{"formula": "MnTaMoIr", "sg": "P-43m", "xc": "PET-OMat-S (machine-learned potential)", "Voigt–Reuss–Hill shear modulus [GPa]": 97.60, "VRH Young's modulus [GPa]": 256.0, "Γ-point frequency of the computational cell's topmost phonon branch [cm^-1]": 225.6, "energy difference ΔE with respect to the F-43m ordered configuration [meV/atom]": 11.01, "Poisson's ratio (Voigt–Reuss–Hill average)": 0.311, "polycrystalline longitudinal elastic wave velocity v_l [km/s]": 5.020}
{"formula": "Heusler TiRu2Ga", "xc": "PET-OMat-S (machine-learned potential)", "Voigt–Reuss–Hill shear modulus [GPa]": 82.56, "VRH Young's modulus [GPa]": 218.5, "C11 [GPa]": 300.1, "C12 [GPa]": 159.7, "C44 [GPa]": 91.99, "Poisson's ratio (Voigt–Reuss–Hill average)": 0.324}
{"formula": "Li2Ga2SiS6", "sg": "Cc", "xc": "MACE-MPA-0+D3(BJ) (machine-learned potential)", "Voigt–Reuss–Hill shear modulus [GPa]": 20.73, "VRH Young's modulus [GPa]": 52.76, "Poisson's ratio (Voigt–Reuss–Hill average)": 0.272, "polycrystalline longitudinal elastic wave velocity v_l [km/s]": 4.846, "shear sound speed (polycrystalline) [km/s]": 2.711, "θ_D^el [K]": 331.0}
{"formula": "ZnSnCl6", "sg": "R-3", "xc": "PBEsol", "Voigt–Reuss–Hill shear modulus [GPa]": 18.22, "VRH Young's modulus [GPa]": 45.31, "C11 [GPa]": 46.08, "C12 [GPa]": 11.70, "C13 [GPa]": 22.53}
{"formula": "Sc2FeGa4Ge2", "sg": "I4/mmm", "xc": "MACE-MPA-0 (machine-learned potential)", "Voigt–Reuss–Hill shear modulus [GPa]": 43.04, "VRH Young's modulus [GPa]": 111.1, "C11 [GPa]": 149.0, "C12 [GPa]": 40.81, "C13 [GPa]": 65.03, "C33 [GPa]": 159.3}
{"formula": "MnNi5Al", "sg": "P4/mmm", "xc": "r2SCAN", "remark": "not the ground state; doubtful", "Voigt–Reuss–Hill shear modulus [GPa]": 52.40, "VRH Young's modulus [GPa]": 141.2, "C11 [GPa]": 274.1, "C12 [GPa]": 64.67, "C13 [GPa]": 138.6, "C33 [GPa]": 167.8}
{"formula": "In5BP3Sb3", "sg": "P3m1", "xc": "r2SCAN", "Voigt–Reuss–Hill shear modulus [GPa]": 29.08, "VRH Young's modulus [GPa]": 74.74, "C11 [GPa]": 97.67, "C12 [GPa]": 35.95, "C13 [GPa]": 32.50, "C33 [GPa]": 126.5}
{"formula": "Ni4Au2Ag3", "sg": "C2/m", "xc": "PET-OMat-S (machine-learned potential)", "Voigt–Reuss–Hill shear modulus [GPa]": 38.44, "VRH Young's modulus [GPa]": 105.5, "Poisson's ratio (Voigt–Reuss–Hill average)": 0.373, "polycrystalline longitudinal elastic wave velocity v_l [km/s]": 3.969, "shear sound speed (polycrystalline) [km/s]": 1.786, "θ_D^el [K]": 245.5}
{"formula": "Hf2Co3Si", "sg": "P6_3/mmc", "xc": "MACE-MPA-0 (machine-learned potential)", "Voigt–Reuss–Hill shear modulus [GPa]": 82.42, "VRH Young's modulus [GPa]": 215.7, "C11 [GPa]": 313.2, "C12 [GPa]": 106.4, "C13 [GPa]": 129.1, "C33 [GPa]": 340.3}
{"formula": "Ca3Hg2As4", "sg": "C2/m", "case": "on the lattice of Ca3Zn2As4", "xc": "PET-OMat-S (machine-learned potential)", "Voigt–Reuss–Hill shear modulus [GPa]": 28.27, "VRH Young's modulus [GPa]": 73.50, "Poisson's ratio (Voigt–Reuss–Hill average)": 0.300, "polycrystalline longitudinal elastic wave velocity v_l [km/s]": 3.848, "shear sound speed (polycrystalline) [km/s]": 2.057, "θ_D^el [K]": 241.7}
{"formula": "full-Heusler TiCo2Ga", "xc": "PET-OMat-S (machine-learned potential)", "Voigt–Reuss–Hill shear modulus [GPa]": 79.94, "VRH Young's modulus [GPa]": 208.2, "C11 [GPa]": 241.3, "C12 [GPa]": 142.8, "C44 [GPa]": 110.6, "Poisson's ratio (Voigt–Reuss–Hill average)": 0.302}
{"formula": "RuCu5Al4", "sg": "P3m1", "xc": "SevenNet-l3i5 (machine-learned potential)", "Voigt–Reuss–Hill shear modulus [GPa]": 39.63, "VRH Young's modulus [GPa]": 108.0, "C11 [GPa]": 206.2, "C12 [GPa]": 133.8, "C13 [GPa]": 86.09, "C33 [GPa]": 170.2}